DFT results

[AM05] Cu2ZnGa2Se3S2 [Cm] (remark: doubtful: it includes the strain energy of another functional's geometry): mixing energy relative to Cu2ZnGa2S5 and Cu2ZnGa2Se5 in the Cm structure = -5.234 meV per atom
[PBEsol] Cu2ZnGa2Se4S [Cm, monoclinic]: mixing energy relative to Cu2ZnGa2S5 and Cu2ZnGa2Se5 in the Cm structure = 7.272 meV per atom